| formula | symmetry | system | functional | remark | result |
|---|---|---|---|---|---|
| HfPdNiCu | Pmmm | - | r²SCAN | - | formation energy -0.34 eV/atom |
| rock-salt ZrN | Fm-3m | -2.4% biaxial strain in the (111) plane, other dimensions held | GGA-PBEsol | without LO-TO splitting | highest zone-center phonon frequency 554 cm-1 |